Computed values

clean C54-TiSi2(001) surface, reaction HfCl4 → HfCl4* (between the inhibitors) at a full inhibitor layer of (dimethylamino)trimethylsilane (bound by SiMe3(NMe2) → SiC3H9* + C2H6N*; 1.3 per nm²), supercell area of 1.57 nm² | r2SCAN+rVV10 (remark: not checked against measurements; the inhibitors move aside, over an unknown barrier; the slab has a lower form) | reaction energy (from the separated reactants to the adsorbed products) -2.31 eV
fluorosilicate glass (SiOF) with 7% F (modelled as Si36F8O68), reaction Si-F + HBr → Si-Br + HF of one molecule with one Si-F bond, lowest found in a search over such bonds | PBE0-D3(BJ) on r2SCAN+rVV10 geometries (remark: the same calculation in r2SCAN+rVV10 missed its lab check on reaction energies; the glass is a bond-switching model) | reaction energy (from the free gas and the empty glass, with the by-product removed to the gas, negative if favourable) 0.33 eV
decomposition of adsorbed Rh(CO)4 to adsorbed Rh(CO)3 and CO over the rhodium (111) surface with 4.0 preadsorbed CO per square nanometer, A = 1.01 nm² | RPBE//rev-vdW-DF2 (remark: this method puts whole depositions too far uphill; a ligand is bound by another atom than usual) | reaction energy (each species adsorbed separately) -0.25 eV
bare Mo(110), reaction MoO2Cl2 → MoO2Cl* + Cl* at a full inhibitor layer of 2,2,6,6-tetramethyl-3,5-heptanedione (enol) (bound by Hthd → C11H19O2* + ½ H2; 1.3 per nm²), less one molecule per cell,, 1.54 nm² cell | rev-vdW-DF2//r2SCAN+rVV10 (remark: not checked against measurements) | reaction energy (from the separated reactants to the adsorbed products) -5.05 eV
the reaction SiHN(C(CH3)(NCH3))(CH3)* → SiN(C(CH3)(NCH3))(CH3)* + H* on Si-terminated CoSi2(111) | optB88-vdW//rev-vdW-DF2 (remark: not checked against measurements) | reaction energy (each species adsorbed separately) -0.21 eV
the reaction W(CH3)6* → W(CH3)5* + CH3* on W(110) | r2SCAN+rVV10//rev-vdW-DF2 (remark: this method puts whole depositions too far uphill) | reaction energy (each species adsorbed separately) -4.71 eV
otherwise H-terminated 4H-SiC(0001) with bilayer steps, reaction Cl* + H* → HCl(g) (recombinative desorption) at an atom of a step's edge and the lower terrace's nearest (C-Cl and Si-H), surface supercell of 2.62 nm² | HSE06-D3(BJ)//r2SCAN+rVV10 (remark: not checked against measurements) | reaction energy (to the separated products) 2.71 eV | reaction energy (to the adsorbed products, before desorption) 2.48 eV | desorption energy of the gaseous product 0.23 eV
non-crystalline Si3N4 with surface concentrations [NH2] = 4.3 nm⁻² and [NH] = 4.3 nm⁻², etch step (*N)SiF3 + HCl(g) → *NH + SiClF3(g) (HCl breaking the last Si-N back bond; once the site has reacted with 2 HF), initial d(Si-F) = 1.58, 1.58, 1.58 Å and d(Si-N) = 1.67 Å at the reacting Si, 1.67 Å bond broken, cell area 1.16 nm² | r2SCAN+rVV10 (remark: not checked against measurements; its edge-sharing tetrahedra may be unusually reactive; one patch of a glass that a learned potential made; one site of one small amorphous model; the surface is metastable, as it has a lower form) | reaction energy (from the separated reactants to the separated products) 0.41 eV | reaction energy (from the separated reactants to the adsorbed products, before desorption) 0.05 eV | desorption energy of the gaseous product 0.36 eV
cleavage of one Al–Br bond in adsorbed Al(CH3CH(CH2)CH3)Br2 to give adsorbed Al(CH3CH(CH2)CH3)Br and Br on Al-terminated Al3Ta(110) | rev-vdW-DF2 (remark: this method puts whole depositions too far uphill) | reaction energy (each species adsorbed separately) 0.36 eV
cyclo[CH(O)CHCHCHCHCH](ads) + O(ads) → cyclo[CCH(O)CHCHCHCH](ads) + OH(ads) on Ru(10-11) | rev-vdW-DF2 (remark: not checked against measurements) | reaction energy (each species adsorbed separately) 0.66 eV
the reaction IrO(MeCp)* → Ir(MeCp)* + O* on Ir(111) | rev-vdW-DF2 (remark: this method puts whole depositions too far uphill) | reaction energy (each species adsorbed separately) -0.25 eV
the reaction Al(Me-amd)Cl2* → Al(Me-amd)Cl* + Cl* on Al/Sc-terminated Al3Sc(111), Me-amd: N,N'-dimethylacetamidinate | rev-vdW-DF2 (remark: this method puts whole depositions too far uphill; a pose with a barely broken bond is lower) | reaction energy (each species adsorbed separately) -0.33 eV
amorphous SiO2 with 4.1 OH per 100 Å² of surface, reaction O-H* + Ru(EtCp)2 → O-Ru(EtCp)* + EtCpH (Ru(EtCp)2 = bis(ethylcyclopentadienyl)ruthenium) at a full inhibitor layer of butyl(dimethylamino)dimethylsilane (bound by SiMe2(nBu)(NMe2) + H* → SiC6H15* + C2H7N; 2.1 per nm²), supercell area of 1.45 nm² | ωB97M-V//r2SCAN+rVV10 (remark: not checked against measurements; one patch of a glass that a learned potential made; the slab has a lower form) | reaction energy (from the separated reactants to the adsorbed products) 1.44 eV
the reaction MoI4* → MoI3* + I* on Si-terminated Mo3Si(110) | rev-vdW-DF2 (remark: this method puts whole depositions too far uphill) | reaction energy (each species adsorbed separately) -0.88 eV
clean TiN (100) facet, reaction SiMe2(NMe2)2 → C6H17N2Si* + H* (by C-H scission, on the surface's metal atoms; SiMe2(NMe2)2 = bis(dimethylamino)dimethylsilane), supercell area of 1.16 nm² | rev-vdW-DF2//r2SCAN+rVV10 (remark: not checked against measurements) | reaction energy (from the separated reactants to the adsorbed products) -0.75 eV
amorphous TiO2 with 4.1 OH per 100 Å² of surface, reaction [C2H5O]* + MoO2Cl2 → Cl* + [C2H5O]MoO2Cl at a full inhibitor layer of ethanol (bound by EtOH + OH* → C2H5O* + H2O; 4.1 per nm²), less one molecule per cell,, supercell area of 1.46 nm² | r2SCAN+rVV10 (remark: not checked against measurements; one patch of a glass that a learned potential made) | reaction energy (from the separated reactants to the separated products) 0.02 eV
the reaction N(CH3)2* + N2H4* → HN(CH3)2* + NH2NH* on Mo/N-terminated β-Mo2N(001) | r2SCAN+rVV10//rev-vdW-DF2 (remark: not checked against measurements) | reaction energy (each species adsorbed separately) -0.60 eV
the reaction CH3CHCH* → CH3CCH* + H* on Al-terminated θ-CuAl2(001) | optB88-vdW//rev-vdW-DF2 (remark: not checked against measurements) | reaction energy (each species adsorbed separately) 0.60 eV
cyclo[CH(O)CHCHCHCHCHCHCH](ads) + O(ads) → cyclo[C(O)CHCHCHCHCHCHCH](ads) + OH(ads) on Cu(111) | optB88-vdW//rev-vdW-DF2 (remark: not checked against measurements) | reaction energy (each species adsorbed separately) -1.05 eV
otherwise clean Si0.5Ge0.5(001)-(2×1) strained to the Si lattice constant (−2.0%), reaction GeH2* → GeH* + H* (decomposition of an adsorbed fragment; the group's H moves to a surface Ge atom that is bonded to its site) bridging neighbouring atoms of two dimers in one row (Si and Si), surface supercell of 2.36 nm² | HSE06-D3(BJ)//r2SCAN+rVV10 (remark: not checked against measurements; a state with two lone dangling bonds may have a lower, spin-polarized form; one random arrangement of the alloy; other bonds change too) | reaction energy -0.22 eV
a-SiC:H (42 at.% H, Si40C44H60), reaction Si-H + H2 → Si-H + H2 of one molecule with one Si-H bond, at one Si–H bond of length 1.49 Å chosen for a low saddle-point energy, with nearest neighbours 1 H and 3 C for the attacked atom and 1 Si for the leaving atom | r2SCAN on r2SCAN+rVV10 geometries (remark: the same calculation in r2SCAN+rVV10 missed its lab check on reaction energies; the glass is a bond-switching model; an exchange, so it measures only a rearrangement of the glass) | reaction energy (from the free gas and the empty glass, with the by-product removed to the gas, negative if favourable) 0.00 eV
amorphous phase of HfAl2O5, reaction Al-O + HF → Al-F + H-O of one molecule with one Al-O bond, attack on Al bonded to 6 O, cleaving one typical 1.84 Å bond to O that links 3 Al, at 98° and 105° to that bond | rev-vdW-DF2 on r2SCAN+rVV10 geometries (remark: the same calculation in r2SCAN+rVV10 missed its lab check on reaction energies; a learned potential made the glass; other bonds change too; the search is unsure in glasses with a metal; the molecule splits at another bond first; the attacked bond doesn't fully break) | reaction energy (from the free gas and the empty glass, negative if favourable) -0.02 eV
reaction C2H2* → 2 CH* on Al-terminated γ-TiAl(110) | RPBE//rev-vdW-DF2 (remark: not checked against measurements) | reaction energy (each species adsorbed separately) -0.39 eV
the reaction SiHI* → SiH* + I* on Si-terminated TaSi2(10-12) | optB88-vdW//rev-vdW-DF2 (remark: not checked against measurements; the surface itself rearranges) | reaction energy (each species adsorbed separately) -0.62 eV